formula; case; theory; remark; ETS relative to the separated reactants [eV]; activation barrier from the adsorbed state [eV]
bare Cu(111); "reaction Hf(NO3)4 → HfN4O12* (with its ring open) at a full inhibitor layer of butanethiol (bound by BuSH → C4H9S* + ½ H2; 6.1 per nm²), 1.48 nm² cell"; r2SCAN+rVV10; "not checked against measurements; a higher saddle may lie on the way; a surface atom is drawn up, over an unknown barrier; an unconfirmed saddle"; 2.14; 2.80